Simulation summary

crystal & system & functional & remark & result \\
\hline
free-standing (100) slab of monoclinic (P21/c) Hf$_{0.5}$Zr$_{0.5}$O$_{2}$ with 3 cation layers & interleaved Hf and Zr atomic planes, adsorbate-free & r2SCAN+rVV10 & not checked against measurements; it may have no barrier to the lower form; only metastable & ⟨d$_{M}$–O⟩ for μ_2-O at the higher-E$_{vac}$ surface 1.97 Å; Bader charge averaged over O atoms bound to 2 cations on the face of higher vacuum level -1.21 e; ⟨d$_{M}$–O⟩ for μ_4-O at the higher-E$_{vac}$ surface 2.26 Å; Bader charge averaged over O atoms bound to 4 cations on the face of higher vacuum level -1.37 e \\
InGaZnO$_{4}$ with an amorphous structure & In atom (bonded to 6 O; 2.61 Å from the defect) at interstitial H (charge +1; as a hydroxyl; nearest metals Ga at 2.4 Å, Ga at 2.5 Å, In at 2.5 Å, In at 2.6 Å and Zn at 3.3 Å) & HSE06 on r2SCAN geometries & such values missed their lab check, which had only other elements; a learned potential made the glass & ¹¹⁵In nuclear quadrupole coupling constant (C_Q) -87 MHz \\
Si(111) with each topmost Si atom capped by a single H & band of the Si-H stretch of SiH bonded to three Si (5 modes per cell) at the reacting site before the step Si-H* + SiMe3(NMe2) → Si-SiMe3* + HNMe2, 1.2 nm² surface cell & rev-vdW-DF2 & - & ⟨d⟩ of the stretching bonds 1.508 Å \\
Si impurity at the bcc Mo Σ5 (210)[001] symmetric tilt GB & solute in place of Mo, solute density per area 1.13 nm⁻² & PBEsol + Landauer transport & the same calculation in r2SCAN missed its lab check on pure metals' clean boundaries; may not be converged & solute contribution to the specific grain boundary resistance -0.006 fΩ m²; areal resistance 0.901 fΩ m²; average electron reflection coefficient 53.0 %; area-normalised Landauer conductance, G/A 0.5883 ×10¹⁵ S/m² \\